DFT results

one-shot HSE06 on r2SCAN+rVV10 orbitals and geometries gives an unsupported 8-cation-layer slab model of the (011̄2) surface of α-Al₂O₃ (corundum, R3̄c) (planes indexed using lattice constants 4.8, 4.8, 13.0 Å, after adsorption of 3 H₂O on each face of the 24 Å² cell) (remark: not checked against measurements) an excess energy over the bulk corundum-type α phase (space group R3̄c) and isolated H₂O at 0 K of -78.8 meV per cation.